[harmonic transition-state theory on r²SCAN+rVV10//rev-vdW-DF2] reaction iPr-dad* → CH3CH(CH3)NCHCHNC(CH3)CH3* + H* on Ni/Si-terminated NiSi(111), iPr-dad: 1,4-diisopropyl-1,4-diazabutadiene (remark: the same calculation in rev-vdW-DF2 missed its lab check on barriers): log10 of the reactive sticking coefficient at 300 °C = 0.0
[LAK on r²SCAN geometries] amorphous InGaZnO4, O atom (bonded to 2 In, 1 Ga and 1 Zn; 3.51 Å from the defect) at interstitial H (charge -1; as H on metal; nearest metals In at 1.7 Å, Ga at 2.4 Å, In at 2.6 Å, In at 3.1 Å and In at 3.2 Å) (remark: such values missed their lab check; a learned potential made the glass; usually not the lowest form at this charge): C_Q(¹⁷O) = -2.10 MHz